Computed values

1. a-InGaZnO4 cooled at a rate of 3 × 10¹² K/s, 24 Ga atoms, defect-free, quenched sample 3: r²SCAN (remark: not checked against measurements; a learned potential made the glass) initial-state ΔBE(Ga 1s), avg. of the 15 atoms bonded to 4 O vs. avg. of all Ga 0.01 eV, initial-state ΔBE(Ga 1s), avg. of the 9 atoms bonded to 5 O vs. avg. of all Ga -0.01 eV